Within CCSD(T)//PBE0-D3(BJ), the gas-phase reaction ZnH(SiMe3) → ZnH + SiMe3 is found to have a bond dissociation enthalpy at 298 K of 293.0 kJ/mol.
the gas-phase reaction AlMe2Cl(NMe3) → AlMe2Cl + NMe3 was studied in ωB97M(2)//PBE0-D3(BJ) (remark: this method missed its lab check), where its bond dissociation enthalpy at 298 K equals 135.4 kJ/mol.
the gas-phase reaction SnH3(nPr) → SnH3 + nPr was studied in ωB97M-V//PBE0-D3(BJ), where its bond dissociation enthalpy at 298 K equals 270.9 kJ/mol, its Gibbs energy of reaction at 298 K and 1 bar equals 219 kJ/mol, its Gibbs energy of reaction at 500 K and 1 bar equals 183 kJ/mol and its Gibbs energy of reaction at 700 K and 1 bar equals 148 kJ/mol.
Within CCSD(T)//PBE0-D3(BJ), the gas-phase reaction RuCpH(CO)2 → RuCp(CO)2 + H (remark: not checked against measurements) is found to have a bond dissociation enthalpy at 298 K of 321.3 kJ/mol.
Within CCSD(T)//PBE0-D3(BJ), the gas-phase reaction InH → In + H (remark: not checked against measurements; spin-orbit coupling is treated only roughly) is found to have a bond dissociation enthalpy at 298 K of 240.5 kJ/mol.
Within PBE0-D3(BJ), the gas-phase reaction BMe3(thf) → BMe3 + THF (thf: tetrahydrofuran) (remark: this method missed its lab check) is found to have a bond dissociation enthalpy at 298 K of 27.7 kJ/mol and a reaction entropy at 298 K and 1 bar of 188 J/(mol K).
Within ωB97M(2)//PBE0-D3(BJ), the gas-phase reaction Cd(NEt2)2 → Cd(NEt2) + NEt2 (remark: not checked against measurements) is found to have a bond dissociation enthalpy at 298 K of 242.8 kJ/mol.
the gas-phase reaction W(CO)5(OH2) → W(CO)5 + H2O was studied in PBE0-D3(BJ) (remark: this method missed its lab check), where its bond dissociation enthalpy at 298 K equals 85.1 kJ/mol and its reaction entropy at 298 K and 1 bar equals 122 J/(mol K).
the gas-phase reaction GaMe3 → GaMe2 + Me was studied in PBE0-D3(BJ) (remark: not checked against measurements), where its bond dissociation enthalpy at 298 K equals 307.4 kJ/mol and its reaction entropy at 298 K and 1 bar equals 155 J/(mol K).
the gas-phase reaction PCl2(OiPr) → PCl2 + OiPr was studied in r²SCAN-D4//PBE0-D3(BJ) (remark: not checked against measurements), where its bond dissociation enthalpy at 298 K equals 347.1 kJ/mol.
the gas-phase reaction Pt(PMe3)4 → Pt(PMe3)3 + PMe3 was studied in PBE0-D3(BJ) (remark: not checked against measurements), where its bond dissociation enthalpy at 298 K equals 114.2 kJ/mol and its reaction entropy at 298 K and 1 bar equals 209 J/(mol K).
Within CCSD(T)//PBE0-D3(BJ), the gas-phase reaction BMe2Br → BMe2 + Br (remark: not checked against measurements) is found to have a bond dissociation enthalpy at 298 K of 444.2 kJ/mol.
the gas-phase reaction PbF2 → PbF + F was studied in PBE0-D3(BJ) (remark: spin-orbit coupling is treated only roughly), where its bond dissociation enthalpy at 298 K equals 419.8 kJ/mol and its reaction entropy at 298 K and 1 bar equals 116 J/(mol K).
Within PBE0-D3(BJ), the gas-phase reaction LaEt3 → LaEt2 + Et (remark: not checked against measurements) is found to have a bond dissociation enthalpy at 298 K of 253.5 kJ/mol and a reaction entropy at 298 K and 1 bar of 189 J/(mol K).
Within ωB97M(2)//PBE0-D3(BJ), the gas-phase reaction Mo(C6H6)(CO)3 → Mo(CO)3 + C6H6 (remark: not checked against measurements) is found to have a bond dissociation enthalpy at 298 K of 292.8 kJ/mol.
Within ωB97M(2)//PBE0-D3(BJ), the gas-phase reaction ZnCl(Me-amd) → ZnCl + Me-amd (Me-amd: N,N'-dimethylacetamidinato) (remark: not checked against measurements) is found to have a bond dissociation enthalpy at 298 K of 370.4 kJ/mol.
Within r²SCAN-D4//PBE0-D3(BJ), the gas-phase reaction Si(NCO)4 → Si(NCO)3 + NCO (remark: not checked against measurements) is found to have a bond dissociation enthalpy at 298 K of 490.8 kJ/mol.
Within ωB97M-V//PBE0-D3(BJ), the gas-phase reaction Ta(NtBu)H3 → Ta(NtBu)H2 + H (remark: not checked against measurements) is found to have a bond dissociation enthalpy at 298 K of 336.2 kJ/mol, a Gibbs energy of reaction at 298 K and 1 bar of 299 kJ/mol, a Gibbs energy of reaction at 500 K and 1 bar of 272 kJ/mol and a Gibbs energy of reaction at 700 K and 1 bar of 245 kJ/mol.
Within r²SCAN-D4//PBE0-D3(BJ), the gas-phase reaction WF5I → WF5 + I is found to have a bond dissociation enthalpy at 298 K of 205.2 kJ/mol.
Within PBE0-D3(BJ), the gas-phase reaction GeCl4(SMe2) → GeCl4 + Me2S (remark: not checked against measurements; a ligand is only loosely held) is found to have a bond dissociation enthalpy at 298 K of 14.6 kJ/mol and a reaction entropy at 298 K and 1 bar of 129 J/(mol K).
the gas-phase reaction Ge(NMe2)3(OH) → Ge(NMe2)2(OH) + NMe2 was studied in r²SCAN-D4//PBE0-D3(BJ) (remark: not checked against measurements), where its bond dissociation enthalpy at 298 K equals 261.4 kJ/mol.
the gas-phase reaction MoI5 → MoI4 + I was studied in CCSD(T)//PBE0-D3(BJ), where its bond dissociation enthalpy at 298 K equals 70.6 kJ/mol.
the gas-phase reaction BiMe2Et → BiMe2 + Et was studied in PBE0-D3(BJ) (remark: not checked against measurements), where its bond dissociation enthalpy at 298 K equals 193.6 kJ/mol and its reaction entropy at 298 K and 1 bar equals 177 J/(mol K).
the gas-phase reaction Mo(C2H4)(CO)5 → Mo(CO)5 + C2H4 was studied in ωB97M-V//PBE0-D3(BJ) (remark: this method missed its lab check), where its bond dissociation enthalpy at 298 K equals 118.2 kJ/mol, its Gibbs energy of reaction at 298 K and 1 bar equals 71 kJ/mol, its Gibbs energy of reaction at 500 K and 1 bar equals 39 kJ/mol and its Gibbs energy of reaction at 700 K and 1 bar equals 7 kJ/mol.
Within ωB97M-V//PBE0-D3(BJ) in PySCF, the gas-phase reaction SnF2Cl2 → SnF2Cl + Cl is found to have a bond dissociation enthalpy at 298 K of 346.5 kJ/mol.
Within r²SCAN-D4//PBE0-D3(BJ), the gas-phase reaction ZnMe(NEt2) → ZnMe + NEt2 (remark: not checked against measurements) is found to have a bond dissociation enthalpy at 298 K of 279.5 kJ/mol.
the gas-phase reaction Zn(NEtMe)2 → Zn(NEtMe) + NEtMe was studied in ωB97M-V//PBE0-D3(BJ) (remark: not checked against measurements), where its bond dissociation enthalpy at 298 K equals 296.9 kJ/mol, its Gibbs energy of reaction at 298 K and 1 bar equals 238 kJ/mol, its Gibbs energy of reaction at 500 K and 1 bar equals 196 kJ/mol and its Gibbs energy of reaction at 700 K and 1 bar equals 154 kJ/mol.
Within r²SCAN-D4//PBE0-D3(BJ), the gas-phase reaction ZrH → Zr + H (remark: not checked against measurements; spin-orbit coupling is treated only roughly; a ground state's spin is unsure) is found to have a bond dissociation enthalpy at 298 K of 284.4 kJ/mol.
the gas-phase reaction SnMe3(NiPr2) → SnMe3 + NiPr2 was studied in r²SCAN-D4//PBE0-D3(BJ) (remark: not checked against measurements), where its bond dissociation enthalpy at 298 K equals 228.4 kJ/mol.
Within CCSD(T)//PBE0-D3(BJ), the gas-phase reaction BMe2Cl → BMe2 + Cl (remark: not checked against measurements) is found to have a bond dissociation enthalpy at 298 K of 516.7 kJ/mol.
the gas-phase reaction Ge(NH2)2 → Ge(NH2) + NH2 was studied in ωB97M(2)//PBE0-D3(BJ) (remark: not checked against measurements), where its bond dissociation enthalpy at 298 K equals 360.6 kJ/mol.
Within ωB97M(2)//PBE0-D3(BJ), the gas-phase reaction Ta(allyl)Cl4 → TaCl4 + allyl (remark: not checked against measurements) is found to have a bond dissociation enthalpy at 298 K of 194.2 kJ/mol.